Computed values

Formula & Symmetry & Functional & Optical dielectric constant (real part, 633 nm) & Optical dielectric constant (imaginary part, 633 nm) \\
\hline
ScMn2Al4 & I4/mmm & r²SCAN & 3.0 & 17 \\
Y6CuZn5 & Immm & r²SCAN & 1.9 & 16 \\
Sr2MgAl2 & Immm & r²SCAN & -7.7 & 11 \\
YRhGa & Pnma & r²SCAN & -0.73 & 17 \\
antiperovskite SrPt3P & - & r²SCAN & 1.6 & 23 \\
Pt3Bi2Te2 & C2/m & r²SCAN & -7.6 & 22 \\
Tm6FeSb2 & P-62m & r²SCAN+rVV10 & 2.1 & 12 \\
Nb2PdGa3 & P6_3/mmc & r²SCAN & 6.3 & 23 \\